Calculated properties

compound, space group, system, method, result
N5 Nb4 Ta1, P-6m2, -, DFT-PBEsol, unit cell dimension a 2.932 angstrom; unit-cell edge length c 14.30 angstrom; theoretical density 9.710 g/cc; average nearest-neighbor distance 2.214 angstrom; smallest first-neighbour distance of nitrogen 2.213 angstrom; longest N–X distance (X = first-shell neighbor) 2.222 angstrom
Al2 Ga1 Ge1 Sr2, Pmm2, +1.5% biaxial strain parallel to (100), DFT-PBEsol, unit cell dimension a 4.320 angstrom; unit-cell edge length b 4.773 angstrom; unit-cell edge length c 7.621 angstrom; theoretical density 3.926 g/cc; average nearest-neighbor distance 2.823 angstrom; smallest first-neighbour distance of aluminum 2.492 angstrom